DFT results

CsRb3Pb4Br12 [Pm]
functional: r2SCAN-L
remark: doubtful: it includes the strain energy of another functional's geometry
energy of mixing from CsPbBr3 and RbPbBr3 in the Pnma structure: 0.218 meV/atom